DFT results

amorphous InGaZnO4 of low density (5.24 g/cm³), O atom (neighbours Zn at 1.82 Å (which has 3 O), Ga at 1.88 Å (4 O), Zn at 1.90 Å (4 O); 2.99 Å from the defect) at an O vacancy (charge 0; the missing O was bonded to 2 Ga and 1 Zn; nearest metals Ga at 1.6 Å, Ga at 1.7 Å, Zn at 2.6 Å, Ga at 3.3 Å and Zn at 3.5 Å) by LAK with a full core hole on r2SCAN geometries (remark: such values missed their lab check; a learned potential made the glass) => shift in the O K-edge absorption threshold with respect to the same atom without the defect -0.74 eV, change in oxygen K-edge X-ray absorption centroid energy from that of the same atom without the defect 0.14 eV